{"formula": "NaBiB2O6", "sg": "R-3, No. 148", "xc": "r²SCAN", "remark": "or more", "interband spacing to the next-higher band at the electron band edge [eV]": 5.00, "smallest splitting between the lowest and next conduction bands near the conduction band minimum [eV]": 5.00, "maximum eigenvalue of the hole effective-mass tensor [m₀]": 50}